GGA-PBEsol predicts that ZrCr2AlC2 (P63/mmc) (on the lattice of TiCr2AlC2) has an elastic constant C33 of 440.0 GPa, an elastic constant C44 of 203.3 GPa, a Poisson's ratio (Hill average) of 0.259, a longitudinal speed of sound in a polycrystal of 8.757 km/s, a transverse speed of sound in a polycrystal of 4.994 km/s and an elastic Debye temperature of 752.8 K. HSE06+D3 predicts that hexagonal Xe (No. 194) (pressure: 1.5 GPa) has an elastic constant C33 of 16.75 GPa, an elastic constant C44 of 3.10 GPa and a Poisson's ratio (Hill average) of 0.325. GGA-PBEsol predicts that tetragonal Ni2RuAgC (No. 123) (using the MgRuNi2C cell parameters) has an elastic constant C33 of 529.9 GPa, an elastic constant C44 of 71.08 GPa, a largest spin moment on one atom of 0.000 μB, a Poisson's ratio (Hill average) of 0.328, a longitudinal speed of sound in a polycrystal of 6.234 km/s and a transverse speed of sound in a polycrystal of 3.151 km/s. GGA-PBEsol gives rhombohedral Al3GaSc2 (No. 166) an elastic constant C33 of 182.7 GPa, an elastic constant C44 of 73.63 GPa, a Poisson's ratio (Hill average) of 0.193, a longitudinal speed of sound in a polycrystal of 7.036 km/s, a transverse speed of sound in a polycrystal of 4.340 km/s and an elastic Debye temperature of 549.5 K. HSE gives tetragonal Bi2Sr5OTe (No. 123) an elastic constant C33 of 71.35 GPa, an elastic constant C44 of 19.55 GPa, a Poisson's ratio (Hill average) of 0.234, a longitudinal speed of sound in a polycrystal of 3.602 km/s, a transverse speed of sound in a polycrystal of 2.123 km/s and an elastic Debye temperature of 217.4 K. BEEF-vdW predicts that BaS (P63/mmc) has an elastic constant C33 of 93.91 GPa, an elastic constant C44 of 20.96 GPa, a Poisson's ratio (Hill average) of 0.271, a longitudinal speed of sound in a polycrystal of 3.967 km/s, a transverse speed of sound in a polycrystal of 2.222 km/s and an elastic Debye temperature of 229.2 K. r²SCAN predicts that rhombohedral CuLuO2 (No. 166) has an elastic constant C33 of 327.0 GPa, an elastic constant C44 of 14.94 GPa and a Poisson's ratio (Hill average) of 0.370. N12 gives tetragonal Cu2AgPS4 (No. 121) an elastic constant C33 of 91.99 GPa, an elastic constant C44 of 36.90 GPa, a Poisson's ratio (Hill average) of 0.336, a longitudinal speed of sound in a polycrystal of 5.014 km/s, a transverse speed of sound in a polycrystal of 2.493 km/s and an elastic Debye temperature of 317.4 K. HSE gives Al3CoNi (P3m1) (on the lattice of Al3NiPt) an elastic constant C33 of 195.3 GPa, an elastic constant C44 of 69.46 GPa, a Poisson's ratio (Hill average) of 0.207, a longitudinal speed of sound in a polycrystal of 6.392 km/s, a transverse speed of sound in a polycrystal of 3.885 km/s and an elastic Debye temperature of 520.9 K. HSE predicts that rhombohedral CuAg6 (No. 148) has an elastic constant C33 of 147.8 GPa, an elastic constant C44 of 18.43 GPa, a Poisson's ratio (Hill average) of 0.401, a longitudinal speed of sound in a polycrystal of 3.434 km/s, a transverse speed of sound in a polycrystal of 1.395 km/s and an elastic Debye temperature of 183.0 K. HSE gives rhombohedral Cu6Pt (No. 148) an elastic constant C33 of 244.8 GPa, an elastic constant C44 of 39.96 GPa, a Poisson's ratio (Hill average) of 0.348, a longitudinal speed of sound in a polycrystal of 4.381 km/s, a transverse speed of sound in a polycrystal of 2.113 km/s and an elastic Debye temperature of 304.6 K. r²SCAN gives rhombohedral Ru4Ti3Mg (No. 166) (using the MgTi3Fe4 cell parameters) an elastic constant C33 of 302.4 GPa, an elastic constant C44 of 108.0 GPa, a Poisson's ratio (Hill average) of 0.311, a longitudinal speed of sound in a polycrystal of 6.389 km/s, a transverse speed of sound in a polycrystal of 3.345 km/s and an elastic Debye temperature of 460.0 K.